DFT results

Ag_Ti in Ti2GaN MAX phase (site fraction 1/16) was studied in BEEF-vdW (remark: doubtful: it includes the strain energy of another functional's geometry), where its substitution energy E_sub equals 3.39 eV.
Within DFT-PBEsol, Sn_Ga in Nb-Cr-Ga compound NbCr4Ga (No. 216) (site fraction 1/4) is found to have a substitution energy E_sub of 0.20 eV.
Na_Ca in 6R-calcium disilicide (site fraction 1/8) was studied in DFT-PBEsol, where its substitution energy E_sub equals 1.40 eV.
Within PET-MAD-S 1.6 (machine-learned potential), Cl_N in chalcopyrite-type CuPN2 (site fraction 1/16) is found to have a substitution energy E_sub of 3.14 eV.
Sb_Sn in mercury tin arsenide (HgSnAs2) (No. 122) (site fraction 1/8) was studied in DFT (LDA) (remark: doubtful: it includes the strain energy of another functional's geometry), where its substitution energy E_sub equals 0.87 eV.
Ir_Hg in zinc-blende mercuric selenide (No. 216) (site fraction 1/16) was studied in mBEEF (remark: doubtful: it includes the strain energy of another functional's geometry), where its substitution energy E_sub equals 2.27 eV.
Cl substituting for S in K2Cd2STe2 (C2/m) (1 in 4) was studied in DFT-HSE06, where its substitution energy E_sub equals 0.39 eV.
Within DFT-PBEsol, Ta_Ga in B2 CoGa (site fraction 1/16) is found to have a substitution energy E_sub of -0.09 eV.
Within DFT-HSE06, Ir substituting for Sr (9-fold site) in Ruddlesden–Popper Sr3Ti2O7 (I4/mmm) (1 in 12) is found to have a substitution energy E_sub of 8.07 eV.
Within SevenNet-l3i5 (machine-learned potential), Ti substituting for Sn in Zn2SnSe4 (I-42m) (1 in 5) is found to have a substitution energy E_sub of -1.64 eV.
Within DFT (LDA), V substituting for Ti in Cs2TiF6 (Fm-3m) (1 in 4) (remark: doubtful: it includes the strain energy of another functional's geometry) is found to have a substitution energy E_sub of 3.02 eV.
Sc_Ti in strontium hafnium titanium oxide (Sr2HfTiO6) (No. 12) (site fraction 1/4) was studied in WC (remark: doubtful: it includes the strain energy of another functional's geometry), where its substitution energy E_sub equals 1.91 eV.
Zn_Ga in La-Pt-Cu-Ga compound LaPt4CuGa2 (No. 166) (site fraction 1/8) was studied in DFT-r2SCAN, where its substitution energy E_sub equals 0.51 eV.
In_Nb in palmierite-type Ba3Nb2O8 (site fraction 1/4) was studied in DFT-PBEsol, where its substitution energy E_sub equals 9.67 eV.
Zn_Ge in scandium iridium germanide (Sc4Ir7Ge6) (No. 229) (site fraction 1/12) was studied in PET-OMAD-S (machine-learned potential), where its substitution energy E_sub equals 1.18 eV.
As substituting for Sn in K2NbSnO6 (Fm-3m) (1 in 4) was studied in r2SCAN+SOC (remark: doubtful: it includes the strain energy of another functional's geometry), where its substitution energy E_sub equals 0.56 eV.